First-principles data

Sr2Zn3Sn [Fmmm] by r2SCAN => absorptive part of the interband relative permittivity at 0.5 eV 58, absorptive part of the interband relative permittivity at 0.75 eV 47, absorptive part of the interband relative permittivity at 1 eV 31, absorptive part of the interband relative permittivity at 1.25 eV 29, absorptive part of the interband relative permittivity at 1.5 eV 24, absorptive part of the interband relative permittivity at 2 eV 11
SeBr2 [Fd-3m] by r²SCAN+rVV10 => absorptive part of the interband relative permittivity at 3 eV 5.7, absorptive part of the interband relative permittivity at 5 eV 0.97
Pt7Cu3 [C2/m] by r2SCAN => absorptive part of the interband relative permittivity at 0.5 eV 163, absorptive part of the interband relative permittivity at 0.75 eV 112, absorptive part of the interband relative permittivity at 1 eV 72, absorptive part of the interband relative permittivity at 1.25 eV 48, absorptive part of the interband relative permittivity at 1.5 eV 33, absorptive part of the interband relative permittivity at 2 eV 22
La2IrPdZn [P4/nmm] by r2SCAN => absorptive part of the interband relative permittivity at 3 eV 15, absorptive part of the interband relative permittivity at 5 eV 6.8
Ti4Ru7Ge6 [Im-3m] by r2SCAN => absorptive part of the interband relative permittivity at 3 eV 21, absorptive part of the interband relative permittivity at 5 eV 9.0
Ag6Al5 [Cm] by r2SCAN => absorptive part of the interband relative permittivity at 0.5 eV 186, absorptive part of the interband relative permittivity at 0.75 eV 100, absorptive part of the interband relative permittivity at 1 eV 59, absorptive part of the interband relative permittivity at 1.25 eV 41, absorptive part of the interband relative permittivity at 1.5 eV 32, absorptive part of the interband relative permittivity at 2 eV 20
SrCaAgGa [F-43m] by r2SCAN => absorptive part of the interband relative permittivity at 3 eV 6.6, absorptive part of the interband relative permittivity at 5 eV 5.7
Zr5As2Te4 [R-3m] by r²SCAN+rVV10 => absorptive part of the interband relative permittivity at 0.5 eV 38, absorptive part of the interband relative permittivity at 0.75 eV 34, absorptive part of the interband relative permittivity at 1 eV 28, absorptive part of the interband relative permittivity at 1.25 eV 28, absorptive part of the interband relative permittivity at 1.5 eV 26, absorptive part of the interband relative permittivity at 2 eV 18
Ag4Ga5Al [P2/m] by r2SCAN => absorptive part of the interband relative permittivity at 3 eV 11, absorptive part of the interband relative permittivity at 5 eV 3.2
Pd2RhSe6 [C2/m] by r²SCAN+rVV10 => absorptive part of the interband relative permittivity at 3 eV 14, absorptive part of the interband relative permittivity at 5 eV 4.9
ScPd3Pt [C2/m] by r2SCAN => absorptive part of the interband relative permittivity at 0.5 eV 84, absorptive part of the interband relative permittivity at 0.75 eV 46, absorptive part of the interband relative permittivity at 1 eV 36, absorptive part of the interband relative permittivity at 1.25 eV 29, absorptive part of the interband relative permittivity at 1.5 eV 26, absorptive part of the interband relative permittivity at 2 eV 22
Ca3Au2In3 [P-62m] by r2SCAN => absorptive part of the interband relative permittivity at 0.5 eV 103, absorptive part of the interband relative permittivity at 0.75 eV 49, absorptive part of the interband relative permittivity at 1 eV 32, absorptive part of the interband relative permittivity at 1.25 eV 19, absorptive part of the interband relative permittivity at 1.5 eV 20, absorptive part of the interband relative permittivity at 2 eV 13
RuNbO4 [I41md] by r2SCAN => absorptive part of the interband relative permittivity at 0.5 eV 11, absorptive part of the interband relative permittivity at 0.75 eV 11, absorptive part of the interband relative permittivity at 1 eV 10, absorptive part of the interband relative permittivity at 1.25 eV 4.0, absorptive part of the interband relative permittivity at 1.5 eV 1.5, absorptive part of the interband relative permittivity at 2 eV 5.1
Ag8AuF6 [P-3] by r2SCAN => absorptive part of the interband relative permittivity at 0.5 eV 14, absorptive part of the interband relative permittivity at 0.75 eV 2.9, absorptive part of the interband relative permittivity at 1 eV 1.5, absorptive part of the interband relative permittivity at 1.25 eV 1.4, absorptive part of the interband relative permittivity at 1.5 eV 2.3, absorptive part of the interband relative permittivity at 2 eV 3.0
CaPd12Sn3 [P4/mmm] by r2SCAN => absorptive part of the interband relative permittivity at 0.5 eV 40, absorptive part of the interband relative permittivity at 0.75 eV 37, absorptive part of the interband relative permittivity at 1 eV 62, absorptive part of the interband relative permittivity at 1.25 eV 46, absorptive part of the interband relative permittivity at 1.5 eV 41, absorptive part of the interband relative permittivity at 2 eV 28
Cm2Sb [I4/mmm] by r²SCAN+rVV10 => absorptive part of the interband relative permittivity at 3 eV 12, absorptive part of the interband relative permittivity at 5 eV 9.0
Ba2AuZn3 [Fmmm] by r2SCAN => absorptive part of the interband relative permittivity at 0.5 eV 47, absorptive part of the interband relative permittivity at 0.75 eV 44, absorptive part of the interband relative permittivity at 1 eV 37, absorptive part of the interband relative permittivity at 1.25 eV 30, absorptive part of the interband relative permittivity at 1.5 eV 15, absorptive part of the interband relative permittivity at 2 eV 9.0
HfNi4Zn8 [I4/mmm] by r2SCAN => absorptive part of the interband relative permittivity at 3 eV 14, absorptive part of the interband relative permittivity at 5 eV 6.8
ScMgAu2 [Fm-3m] by r2SCAN => absorptive part of the interband relative permittivity at 3 eV 8.3, absorptive part of the interband relative permittivity at 5 eV 8.0
Sr2Zn3AlSn4 [P-4m2] by r2SCAN => absorptive part of the interband relative permittivity at 0.5 eV 24, absorptive part of the interband relative permittivity at 0.75 eV 14, absorptive part of the interband relative permittivity at 1 eV 15, absorptive part of the interband relative permittivity at 1.25 eV 15, absorptive part of the interband relative permittivity at 1.5 eV 16, absorptive part of the interband relative permittivity at 2 eV 26
Mo3PdN [Pm-3m] by r2SCAN => absorptive part of the interband relative permittivity at 0.5 eV 74, absorptive part of the interband relative permittivity at 0.75 eV 66, absorptive part of the interband relative permittivity at 1 eV 47, absorptive part of the interband relative permittivity at 1.25 eV 39, absorptive part of the interband relative permittivity at 1.5 eV 26, absorptive part of the interband relative permittivity at 2 eV 23
Ra3Mg2As4 [C2/m] by r²SCAN+rVV10 => absorptive part of the interband relative permittivity at 0.5 eV 0.73, absorptive part of the interband relative permittivity at 0.75 eV 0.85, absorptive part of the interband relative permittivity at 1 eV 0.80, absorptive part of the interband relative permittivity at 1.25 eV 1.0, absorptive part of the interband relative permittivity at 1.5 eV 1.5, absorptive part of the interband relative permittivity at 2 eV 2.9
Sc6CS5 [C2/m] by r2SCAN => absorptive part of the interband relative permittivity at 0.5 eV 24, absorptive part of the interband relative permittivity at 0.75 eV 20, absorptive part of the interband relative permittivity at 1 eV 16, absorptive part of the interband relative permittivity at 1.25 eV 7.7, absorptive part of the interband relative permittivity at 1.5 eV 4.7, absorptive part of the interband relative permittivity at 2 eV 3.1
YIr4Zn8 [I4/mmm] by r2SCAN => absorptive part of the interband relative permittivity at 3 eV 12, absorptive part of the interband relative permittivity at 5 eV 7.5
Ti6Ir2In [C2/m] by r2SCAN => absorptive part of the interband relative permittivity at 3 eV 16, absorptive part of the interband relative permittivity at 5 eV 11
ordered Mn3Ge0.5Si0.5 [P4/mmm] by r2SCAN => absorptive part of the interband relative permittivity at 3 eV 17, absorptive part of the interband relative permittivity at 5 eV 9.5
NbNi4Pd [F-43m] by r2SCAN => absorptive part of the interband relative permittivity at 0.5 eV 63, absorptive part of the interband relative permittivity at 0.75 eV 81, absorptive part of the interband relative permittivity at 1 eV 74, absorptive part of the interband relative permittivity at 1.25 eV 62, absorptive part of the interband relative permittivity at 1.5 eV 43, absorptive part of the interband relative permittivity at 2 eV 28
CaMg3Sn2 [C2/m] by r2SCAN => absorptive part of the interband relative permittivity at 3 eV 18, absorptive part of the interband relative permittivity at 5 eV 4.0
BaCa2YAu4 [R-3m] by r2SCAN => absorptive part of the interband relative permittivity at 0.5 eV 57, absorptive part of the interband relative permittivity at 0.75 eV 39, absorptive part of the interband relative permittivity at 1 eV 32, absorptive part of the interband relative permittivity at 1.25 eV 18, absorptive part of the interband relative permittivity at 1.5 eV 11, absorptive part of the interband relative permittivity at 2 eV 8.1
Fr2GdF6 [P-62m] by r2SCAN => absorptive part of the interband relative permittivity at 0.5 eV 7.0, absorptive part of the interband relative permittivity at 0.75 eV 3.3, absorptive part of the interband relative permittivity at 1 eV 1.4, absorptive part of the interband relative permittivity at 1.25 eV 0.99, absorptive part of the interband relative permittivity at 1.5 eV 0.17, absorptive part of the interband relative permittivity at 2 eV 0.10
La2HfPd9 [P4/mmm] by r2SCAN => absorptive part of the interband relative permittivity at 0.5 eV 18, absorptive part of the interband relative permittivity at 0.75 eV 9.1, absorptive part of the interband relative permittivity at 1 eV 4.2, absorptive part of the interband relative permittivity at 1.25 eV 3.2, absorptive part of the interband relative permittivity at 1.5 eV 3.4, absorptive part of the interband relative permittivity at 2 eV 26
Ti3MoPd2 [Cmmm] by r2SCAN => absorptive part of the interband relative permittivity at 0.5 eV 75, absorptive part of the interband relative permittivity at 0.75 eV 43, absorptive part of the interband relative permittivity at 1 eV 33, absorptive part of the interband relative permittivity at 1.25 eV 31, absorptive part of the interband relative permittivity at 1.5 eV 30, absorptive part of the interband relative permittivity at 2 eV 27